{"formula": "underdense amorphous InGaZnO4 of density 5.24 g/cm³", "case": "H atom (of a hydroxyl; nearest O at 0.970 and 2.13 Å; its O has Zn at 2.12 Å (which has 4 O), In at 2.25 Å (5 O), In at 2.40 Å (6 O)) at interstitial H (charge +1; as a hydroxyl; nearest metals In at 2.8 Å, Zn at 2.9 Å, In at 3.0 Å, Zn at 3.0 Å and In at 3.1 Å)", "xc": "LAK on r²SCAN geometries", "remark": "such values missed their lab check, which had only other elements; a learned potential made the glass; includes a lasting rearrangement of the glass", "quadrupole coupling C_Q of ²H [MHz]": 0.284, "field-gradient asymmetry η": 0.01}